When barium scandium iridium oxide (Ba₃Sc₂IrO₉) [P3̄m1] is calculated with derived from Berry phases for the Born charges (r2SCAN), the maximum principal-axis Born charge Z* for Sc is 6.32 e.